DFT results

With HSE06+D3, we obtain for GaTeCl (space group Pbca) a calculated bandgap energy of 3.3 eV.